First-principles data

a mean-field microkinetic model on optB88-vdW//rev-vdW-DF2 (worse than guessing on published processes) predicts that thermal ALD, film: NbSi2, starting surface: NbSi2(10-12), Si-terminated, pulse sequence: Nb(CH3)3Cl2, SiH4, H2 (doses: 10 Pa for 2 s then 100 Pa for 10 s then 100 Pa for 10 s, with 5 s purges) (remark: this model missed its lab check; the model has no sink for the precursor's carbon, so any that stays limits growth; some by-products' volatility is assumed; saturation is unsure, as dense layers rebuild the surface; no growth of NbSi2, with solid SiC favoured; that may be false, as this functional puts deposition too far uphill; a gap in growth may be false, as a full layer can jam in the model) has a net Nb growth per cycle at 200 °C of 0.010 atoms/nm² and a net Si growth per cycle at 200 °C of 0.021 atoms/nm².